We ran PBEsol on Sr$_{2}$TiIrO$_{6}$ (space group P4/mmm) and found that its minimum optical phonon frequency ω$_{min}$ at the Γ point (imaginary modes negative) is -64.86 cm^-1.
When SrCo$_{2}$ (space group Fd$\bar{3}$m) is calculated with PET-OMat-S (machine-learned potential), the minimum optical phonon frequency ω$_{min}$ at the Γ point (imaginary modes negative) is -62.74 cm^-1.
When alpha-MgCl2 (space group R-3m) (-1.2% biaxial strain in the (0001) plane) is calculated with PBE+D3(BJ), the minimum optical phonon frequency ω$_{min}$ at the Γ point (imaginary modes negative) is 158.3 cm^-1.
When matlockite-type SrFCl is calculated with SevenNet-l3i5 (machine-learned potential), the minimum optical phonon frequency ω$_{min}$ at the Γ point (imaginary modes negative) is 100.6 cm^-1.